Calculated properties

r2SCAN+rVV10 run on Ru(0001), with a quarter layer of O in hcp hollows (2×2), O atom (bonded to C and Hf, and to Ru of the surface; one of 2 alike) of intact adsorbed Hf(OtBu)4, coverage 0.57 per nm² (remark: a bond of the surface opens) finished: d(O–C) = 1.47 Å, d(O–Hf) = 2.19 Å, bond length between adsorbate O and surface Ru = 2.33 Å, vertical distance above the highest heavy atom of the adsorbate-free surface = 1.2 Å
r2SCAN+rVV10 run on α-cristobalite SiO2(101) with 4.9 single silanols per nm², O atom (in C3H9O4Si; bonded to C and Si; accepting an H bond from O) of the adsorbed product of the step O-SiHMe(OEt)* + O3 → O-SiH(OEt)(OOOMe)* (earlier: SiHMe(OEt)2 binds at O-H and loses OEt as EtOH), coverage 0.61 per nm² (remark: the product may have lower forms) finished: d(O–C) = 1.44 Å, d(O–Si) = 1.63 Å, H···acceptor distance of the hydrogen bond accepted from O = 1.68 Å, vertical distance above the highest heavy atom of the adsorbate-free surface = 1.3 Å